1. (100) tetragonal RhSn₄ surface [P4/nbm], 12.6 Å slab: MS0 N(E) within ~0.2 eV of E_F 0.493 states/eV per atom
2. (11-20) rhombohedral ordered InP₀.₂₅As₀.₇₅ surface [R-3m], 5.9 Å slab: DFT-LDA N(E) within ~0.2 eV of E_F 0.812 states/eV per atom
3. La3Ti2N6 [I4/mmm], (101) surface, 3.9 Å film: DFT-LDA N(E) within ~0.2 eV of E_F 0.593 states/eV per atom
4. (100) orthorhombic CaNbBi₂O₈ surface [Cmmm], 10.4 Å slab: MVS N(E) within ~0.2 eV of E_F 0.113 states/eV per atom
5. (001) orthorhombic Mn₆Co₅Ni surface [Immm], 18.0 Å slab: r2SCAN+rVV10 N(E) within ~0.2 eV of E_F 0.689 states/eV per atom, spin polarization near E_F 61.23 %, highest spin magnetic moment among all atomic sites 3.719 μ_B
6. SrAgCu [P-6m2], (11-20) surface, 13.4 Å film: HSE06 hybrid DFT N(E) within ~0.2 eV of E_F 0.326 states/eV per atom
7. rhombohedral BaRh₂In [R-3m]: r2SCAN+SOC N(E) within ~0.2 eV of E_F 0.723 states/eV per atom, ⟨v_F⟩ 3.744 10⁵ m/s
8. Ti4MoC4 [I4/m], (001) surface, 8.6 Å film: DFT (PBEsol) N(E) within ~0.2 eV of E_F 0.309 states/eV per atom
9. hexagonal Co₂AsTe₂ [P6₃/mmc], free-standing 2D crystal, layer count 3: r2SCAN+D3(BJ) N(E) within ~0.2 eV of E_F 0.453 states/eV per atom
10. Au2Ag [Cmcm], (100) surface, 8.2 Å film: HSE06 hybrid DFT N(E) within ~0.2 eV of E_F 0.254 states/eV per atom
11. (101) tetragonal NiAlNO surface [P4/nmm], 15.6 Å slab: DFT (PBEsol) N(E) within ~0.2 eV of E_F 0.435 states/eV per atom
12. TiNi3Zn2 [P-3m1], (10-10) surface, 10.6 Å film: r2SCAN+rVV10 N(E) within ~0.2 eV of E_F 0.668 states/eV per atom
13. (100) orthorhombic Ba₂Au₂Sn surface [Immm], 9.5 Å slab: r2SCAN meta-GGA (remark: doubtful) N(E) within ~0.2 eV of E_F 0.486 states/eV per atom
14. (101) tetragonal TaNb₂Ge₂ surface [P4/mbm], 9.4 Å slab: rev-vdW-DF2 N(E) within ~0.2 eV of E_F 0.610 states/eV per atom
15. (010) orthorhombic YPtAg surface [Cmcm], 9.5 Å slab: r2SCAN meta-GGA N(E) within ~0.2 eV of E_F 0.431 states/eV per atom
16. tetragonal CaInAs [P4/nmm]: DFT (PBEsol) N(E) within ~0.2 eV of E_F 0.316 states/eV per atom